Calculated properties

At the HISS level, PaCs2F7 (C2/c, #15) shows a calculated lowest direct bandgap of 7.374 eV.
According to HSE06, the (100) face of AgRbO2 (Cmcm, #63) (7.0 Å film) has a ⟨d_NN⟩ of 2.165 Å, a separation of the film's two opposite outermost atomic planes of 4.583 Å and a shortest interatomic contact of 1.979 Å.
At the r2SCAN level, the (010) face of Cd5S3SeTe (Imm2, #44) (8.5 Å film) shows a surface formation energy of 0.4 J m⁻².
According to LDA, a neutral Ga vacancy (site 2 of 4) in Ga4Al3As7 (Imm2) (28-atom cell, from the pure elements) (remark: doubtful: it includes the strain energy of another functional's geometry) has a ΔE_f of 3.7 eV.
According to r2SCAN-L, Sn4Ga3MgSr2 (C222, #21) has a density of states within about 0.4 eV of the Fermi energy of 0.360 states/eV per atom.
According to TASK, ScY4S4 (I4/m, #87) has a density of states within about 0.2 eV of the Fermi energy of 0.582 states/eV per atom.
According to HSE06, a (100) film of Y2Pd2In (about 8 Å thick, with Cu for the outermost Pd) has a work function Φ of 3.3 eV.
At the r2SCAN level, substitutional Y on the Sr site (Y_Sr) in Ag2SrSi2 (I4/mmm, #139) (1 in 5) shows a density of states within about 0.4 eV of the Fermi energy of 0.283 states/eV per atom.